| compound | symmetry | functional | result | expt. |
|---|---|---|---|---|
| ZnLaSbO | P4/nmm, no. 129 | r²SCAN+rVV10 | calculated density 6.73 g/cm³; energy relative to the most stable decomposition products -76 meV atom⁻¹; cohesive energy Ec 4.85 eV per atom | - |
| Sc5Bi4Se | R-3m | r²SCAN+rVV10 | calculated density 7.46 g/cm³; energy relative to the most stable decomposition products 31 meV atom⁻¹; cohesive energy Ec 4.43 eV per atom; DOS at EF 0.27 per eV per atom | - |
| Ti2NaSbO6 | P4mm, no. 99 | r2SCAN meta-GGA | calculated density 4.38 g/cm³; energy relative to the most stable decomposition products 43 meV atom⁻¹; cohesive energy Ec 5.63 eV per atom | - |
| GaSi64 | P-43m, no. 215 | r2SCAN meta-GGA | calculated density 2.38 g/cm³; energy relative to the most stable decomposition products 48 meV atom⁻¹; cohesive energy Ec 4.59 eV per atom; DOS at EF 0.11 per eV per atom | - |
| InMg6LiO8 | Fm-3m, no. 225 | r2SCAN meta-GGA | calculated density 4.24 g/cm³; cohesive energy Ec 5.00 eV per atom | - |
| NbPt2 | Immm | r2SCAN meta-GGA | calculated density 16.90 g/cm³; energy relative to the most stable decomposition products -46 meV atom⁻¹; cohesive energy Ec 6.70 eV per atom; DOS at EF 0.53 per eV per atom | - |
| PdB26N27 | P1, no. 1 | r²SCAN+rVV10 | calculated density 2.61 g/cm³; energy relative to the most stable decomposition products 101 meV atom⁻¹; cohesive energy Ec 6.77 eV per atom | - |
| CuUSb2 | P2_1/m, no. 11 | r2SCAN meta-GGA | calculated density 9.68 g/cm³; energy relative to the most stable decomposition products 3 meV atom⁻¹; cohesive energy Ec 4.08 eV per atom; DOS at EF 0.42 per eV per atom | - |
| Ca4Al6O12S | I-43m | r2SCAN meta-GGA | calculated density 2.47 g/cm³; energy relative to the most stable decomposition products 11 meV atom⁻¹; cohesive energy Ec 6.15 eV per atom | - |
| Rh5CrMg2B2 | P4/mbm, no. 127 | r2SCAN meta-GGA | calculated density 8.26 g/cm³; energy relative to the most stable decomposition products -18 meV atom⁻¹; cohesive energy Ec 5.16 eV per atom; DOS at EF 0.27 per eV per atom | - |
| CaMg28Cr2SnO32 | Fmm2 | HSE06 hybrid DFT | calculated density 3.84 g/cm³; energy relative to the most stable decomposition products 133 meV atom⁻¹ | - |
| OsSc3C4 | Immm, no. 71 | GGA-PBEsol | calculated density 6.87 g/cm³; energy relative to the most stable decomposition products -17 meV atom⁻¹; DOS at EF 0.33 per eV per atom | - |
| InS | Pnnm | r2SCAN meta-GGA | calculated density 4.88 g/cm³; energy relative to the most stable decomposition products -38 meV atom⁻¹ | density = 5.18 g/cm³ |
| Pd4Hf3As4 | Pm, no. 6 | r2SCAN meta-GGA | calculated density 10.61 g/cm³; energy relative to the most stable decomposition products -14 meV atom⁻¹; cohesive energy Ec 5.12 eV per atom; DOS at EF 0.08 per eV per atom | - |
| Ca8Pt7VF48 | R-3 | r²SCAN0 | calculated density 4.61 g/cm³; energy relative to the most stable decomposition products 0 meV atom⁻¹ | - |
| CoSbS | P213 | r2SCAN meta-GGA | calculated density 7.12 g/cm³; energy relative to the most stable decomposition products 21 meV atom⁻¹; cohesive energy Ec 3.73 eV per atom | density = 7.08 g/cm³ (ullmannite type, high-pressure modification, 298 K, X-ray density) |
| CoTa8Ti7C16 | P-1, no. 2 | r2SCAN meta-GGA | calculated density 9.99 g/cm³; energy relative to the most stable decomposition products 92 meV atom⁻¹; cohesive energy Ec 7.72 eV per atom; DOS at EF 0.29 per eV per atom | - |
| PaSbO5 | C2/c, no. 15 | r2SCAN meta-GGA | calculated density 7.26 g/cm³; energy relative to the most stable decomposition products -72 meV atom⁻¹; cohesive energy Ec 6.01 eV per atom | - |
| PdLaSb | P6_3mc, no. 186 | r2SCAN meta-GGA | calculated density 7.96 g/cm³; cohesive energy Ec 4.79 eV per atom; DOS at EF 0.137 per eV per atom | - |
| VTa2Se2S4 | C2/m, no. 12 | r²SCAN+rVV10 | calculated density 6.23 g/cm³; energy relative to the most stable decomposition products 7 meV atom⁻¹; cohesive energy Ec 5.48 eV per atom; DOS at EF 0.14 per eV per atom | - |
| Pb3GeO5 | P2_1, no. 4 | r²SCAN+rVV10 | calculated density 8.59 g/cm³; energy relative to the most stable decomposition products -7 meV atom⁻¹; cohesive energy Ec 4.55 eV per atom | - |
| CoMnCrSi | F-43m, no. 216 | r2SCAN meta-GGA | calculated density 7.21 g/cm³; energy relative to the most stable decomposition products 116 meV atom⁻¹; cohesive energy Ec 4.26 eV per atom; DOS at EF 0.29 per eV per atom | - |
| barium iridium trioxide | Cmcm, no. 63 | r2SCAN meta-GGA | calculated density 9.17 g/cm³; energy relative to the most stable decomposition products 41 meV atom⁻¹; cohesive energy Ec 5.32 eV per atom; DOS at EF 0.37 per eV per atom | BaIrO3 (5H, C2/m): density = 9.08 g/cm³ (crystallographic density) |
| Ga2Sr3As4 | C2/c, no. 15 | DFT-LDA | calculated density 5.10 g/cm³; energy relative to the most stable decomposition products -8 meV atom⁻¹ | density = 4.847 g/cm³ (single crystal, 200 K, calculated from X-ray cell) |
| Nb3Te2 | I4/mmm, no. 139 | r²SCAN+rVV10 | calculated density 7.86 g/cm³; energy relative to the most stable decomposition products 0 meV atom⁻¹; cohesive energy Ec 5.48 eV per atom; DOS at EF 0.51 per eV per atom | - |
| Pb3B2O6 | C2/m, no. 12 | r²SCAN+rVV10 | calculated density 7.55 g/cm³; energy relative to the most stable decomposition products 27 meV atom⁻¹; cohesive energy Ec 5.46 eV per atom | - |
| gamma-trizinc diphosphate | - | r2SCAN meta-GGA | calculated density 4.02 g/cm³; energy relative to the most stable decomposition products -17 meV atom⁻¹; cohesive energy Ec 4.71 eV per atom | Zn3(PO4)2 (phase not stated): density = 3.83 g/cm³ |
| Mg7NbO16 | R3, no. 146 | r2SCAN meta-GGA | calculated density 3.60 g/cm³; energy relative to the most stable decomposition products 265 meV atom⁻¹; cohesive energy Ec 4.58 eV per atom | - |
| TiMn2Al5 | I4/mmm | r2SCAN meta-GGA | calculated density 4.18 g/cm³; energy relative to the most stable decomposition products -7 meV atom⁻¹; cohesive energy Ec 4.03 eV per atom; DOS at EF 0.28 per eV per atom | - |
| Pb11Cs12GeBr24Cl12 | P1, no. 1 | r2SCAN meta-GGA | calculated density 4.66 g/cm³; energy relative to the most stable decomposition products 14 meV atom⁻¹; cohesive energy Ec 3.07 eV per atom | - |
| Sc3S2 | R-3m, no. 166 | r2SCAN meta-GGA | calculated density 3.38 g/cm³; energy relative to the most stable decomposition products 9 meV atom⁻¹; cohesive energy Ec 5.27 eV per atom; DOS at EF 0.57 per eV per atom | - |
| ZnCo2Si | P4/mmm, no. 123 | r2SCAN meta-GGA | calculated density 8.05 g/cm³; energy relative to the most stable decomposition products -4 meV atom⁻¹; cohesive energy Ec 4.17 eV per atom; DOS at EF 0.24 per eV per atom | - |